1. SrSnS$_3$ (#62): r2SCAN+rVV10 volume 22.6 Å³ per atom
2. Hf2VF10 (Pmmm): r2SCAN+U volume 16.4 Å³ per atom
3. Cu3CoO6 (R3): r2SCAN+U volume 9.2 Å³ per atom
4. Pt$_2$NiAl (#123): PBE volume 13.9 Å³ per atom